{"formula": "Ag12Au3Sn", "sg": "P4/mmm", "xc": "r²SCAN", "volume [Å³/atom]": 17.7}
{"formula": "Co1 F6 Ra1", "sg": "C2/m", "xc": "r2SCAN+U", "volume [Å³/atom]": 14.3}
{"formula": "Au4 Cu1 Sn3 Sr2", "sg": "P4̄m2", "xc": "r²SCAN", "volume [Å³/atom]": 23.9}
{"formula": "Al7 Rh1", "sg": "Fm3̄m", "xc": "r²SCAN", "volume [Å³/atom]": 15.1}
{"formula": "B4 Ca1 Zr1", "sg": "P6/mmm", "xc": "r²SCAN", "volume [Å³/atom]": 11.2}
{"formula": "Au1 In4 Pd2 Rh1", "sg": "R3̄m", "xc": "r²SCAN", "volume [Å³/atom]": 17.8}
{"formula": "Y2Ir3Si", "sg": "R-3m", "xc": "r²SCAN", "volume [Å³/atom]": 17.3}
{"formula": "Al1 Fe8 Y3", "sg": "R3m", "xc": "r²SCAN", "volume [Å³/atom]": 15.8}
{"formula": "BaPa2F11", "sg": "Ibam", "xc": "r²SCAN", "volume [Å³/atom]": 20.2}
{"formula": "Ga6 Ni5", "sg": "Immm", "xc": "r²SCAN", "volume [Å³/atom]": 12.6}
{"formula": "B5 Ir2 Mo2 Pt1", "sg": "Imm2", "xc": "r²SCAN", "volume [Å³/atom]": 10.7}
{"formula": "Ce3 Cl3 Nb1 O6", "sg": "P6₃/m", "xc": "r2SCAN+U", "volume [Å³/atom]": 15.5}
{"formula": "Ca1 Se4 Y2", "sg": "Imma", "xc": "r2SCAN+rVV10", "volume [Å³/atom]": 27.9}
{"formula": "SrLaAgS3", "sg": "P21/m", "xc": "r2SCAN+rVV10", "volume [Å³/atom]": 23.8}
{"formula": "Cd3 F6 Ge1 Se2", "sg": "C2/m", "xc": "r²SCAN", "volume [Å³/atom]": 17.2}
{"formula": "Cu1 K2 O12 Pu3", "sg": "P1̄", "xc": "r2SCAN+U", "volume [Å³/atom]": 15.2}